Simulation summary

Cu4 Mg1 Sn1 (C2/m, monoclinic) was studied in BEEF-vdW, where its electronic density of states near the Fermi level (within about 0.2 eV) equals 0.253 states/eV per atom.
Ru2CoPt4Ag (P4/mmm) was studied in PBEsol+SOC, where its electronic density of states near the Fermi level (within about 0.2 eV) equals 1.229 states/eV per atom, its maximum site-projected spin moment equals 1.897 Bohr magnetons and its maximum absolute local orbital moment equals 0.108 Bohr magnetons.
Within DFT (LDA), MAX-phase Zr2InN (+6.75% shear strain between [0001] and [1-100]) is found to have an electronic density of states near the Fermi level (within about 0.2 eV) of 0.425 states/eV per atom.
Al2 La1 Li3 (P6/mmm, hexagonal) was studied in vdW-DF-cx, where its electronic density of states near the Fermi level (within about 0.2 eV) equals 0.730 states/eV per atom.
Within DFT-r2SCAN, C4 V1 W1 Zr2 (R-3m, rhombohedral) is found to have an electronic density of states near the Fermi level (within about 0.2 eV) of 0.373 states/eV per atom.
As1 Ca2 P1 Pb1 Sn1 (P4mm, tetragonal) (+3% biaxial strain in the (001) plane) was studied in DFT-r2SCAN, where its electronic density of states near the Fermi level (within about 0.2 eV) equals 0.247 states/eV per atom, its strain energy Es equals 16.69 meV atom⁻¹ and its half-trace of the in-plane stress tensor (compression negative) equals 3.045 GPa.
Ba1 Hg1 Sb2 (P4/nmm, tetragonal) was studied in TM (remark: doubtful), where its electronic density of states near the Fermi level (within about 0.2 eV) equals 0.199 states/eV per atom.
Within DFT-HSE06, Pb1 S2 Se2 W1 (P-3m1, trigonal) is found to have an electronic density of states near the Fermi level (within about 0.2 eV) of 0.266 states/eV per atom.
Within DFT-HSE06, Hf1 Nb1 S3 Te1 (P3m1, trigonal) (+0.75% uniaxial strain along [1-100]) (remark: doubtful) is found to have an electronic density of states near the Fermi level (within about 0.2 eV) of 0.318 states/eV per atom.
In1 La2 O2 (I4/mmm, tetragonal) was studied in DFT-PBEsol, where its electronic density of states near the Fermi level (within about 0.2 eV) equals 0.970 states/eV per atom.
Within HISS, Cu1 Ni4 Pt3 (I4/mmm, tetragonal) (at 5 GPa) is found to have an electronic density of states near the Fermi level (within about 0.2 eV) of 0.332 states/eV per atom, a spin polarization near the Fermi level of -30.63 % and a maximum site-projected spin moment of 0.957 Bohr magnetons.
Within LAK, Hf2 Nb1 Se3 Te3 (P3m1, trigonal) is found to have an electronic density of states near the Fermi level (within about 0.2 eV) of 0.414 states/eV per atom.